Simulation summary

interstitial boron at the (211) twin boundary in C11b MoSi2, lowest-energy site, one solute atom per 0.85 nm²
functional: r²SCAN
Bader charge of the B solute: -2.32 e